Simulation summary

Q³ α-cristobalite SiO2(101) surface (4.9 SiOH nm⁻²), band of the O-H stretch of OH bonded to Hf and Si (one mode per cell) at the reacting site after the step O-H* + Hf(NEtMe)4 → O-Hf(NEtMe)3* + HNEtMe, in-plane cell area of 1.6 nm²
functional: r²SCAN+rVV10
remark: such values missed their lab check in r2SCAN+rVV10; the product may have lower forms
harmonic vibrational frequency: 3737 cm-1
ν_anh (Morse estimate): 3546 cm-1
harmonic frequency of the deuterated isotopologue (D replacing H): 2721 cm-1

a-InGaZnO4 at a low density of 5.24 g/cm³, Zn atom (bonded to 4 O; 3.59 Å from the defect) at interstitial H (charge -1; as a hydroxyl; nearest metals Ga at 2.4 Å, Zn at 2.5 Å, Ga at 3.1 Å, Ga at 3.6 Å and Zn at 3.6 Å)
functional: r²SCAN
remark: not checked against measurements; a learned potential made the glass; it may ionize in a larger cell; metals trap two of the electrons, and in HSE06 such forms are almost never as stable as charge +1; includes a lasting rearrangement of the glass; without the cell's charged background, about 0.2 eV higher per unit of positive charge; with the core hole its sign may differ
Zn 1s XPS binding energy shift (initial-state approximation) referenced to the mean of all Zn sites in the defect-free film: -0.69 eV
initial-state chemical shift of the Zn 1s XPS binding energy from the same atom's defect-free value: -0.61 eV